Simulation summary

Task: estimate the r2SCAN result for Ba₂NiZn in R3m.
Answer: bulk modulus 18 GPa